Computed values

[ωB97M-V//ωB97X-D3(BJ)] gas-phase dissociation Zr(OMe)4(PH3)⁺ (in loosely held pieces) → Zr(OMe)4 + PH3⁺ (remark: not checked against measurements): E_diss at 0 K = 2.31 eV
[GGA-PBEsol] (101)-oriented alpha-cristobalite SiO₂ with 4.9 Q3 Si-OH surface sites per nm², band of the C-H stretch of CH bonded to two C and Hf (5 modes per cell) at the reacting site after the step O-Hf(C5H5)(NMe2)(OH)* + H2O → O-Hf(C5H5)(OH)2* + HNMe2 (earlier: HfCp(NMe2)3 binds at O-H and loses NMe2 as HNMe2, then H2O replaces the grafted group's NMe2 with OH, releasing HNMe2), 1.6 nm² cell (remark: such values missed their lab check in r2SCAN+rVV10; the product may have lower forms): intensity-weighted centroid of the harmonic frequencies = 3147 cm^-1
[r²SCAN] As diffusion in fcc Ir (bulk) (remark: this method missed its lab check): As_Ir–V_Ir pair migration barrier = 1.95 eV
[rev-vdW-DF2//r2SCAN+rVV10] LiF(100), ligand transfer F* + CH3COCl → Cl* + CH3COF, which hands Cl to a top Li atom (originally bonded to 5 F), 1.18 nm² cell (remark: r2SCAN+rVV10 missed its lab check on barriers; a lower path may exist; the saddle may be that of another motion): ΔE‡ relative to the adsorbed state = 1.23 eV, E_TS relative to the separated reactants = 0.93 eV, barrier for the reverse step, starting from the adsorbed products = 1.08 eV, E_a,overall (largest rise from any state to a later one, incl. desorption) = 1.23 eV